Computed values

Q: What does DFT-r2SCAN give for the (H_{i}–Sb_{Si}) defect complex in silicon-I (charge 0, C3v symmetry, atom: the defect's H, with 1 Si as neighbours)?
A: The on-site force constant along the stiffest axis (all other atoms fixed) is 10.9 eV/Å², the middle eigenvalue of the on-site force-constant matrix with all other atoms held fixed is 2.37 eV/Å², the on-site force constant along the softest direction (all other atoms fixed) is 2.36 eV/Å² and the harmonic ZPE(H) − ZPE(D) is 59 meV.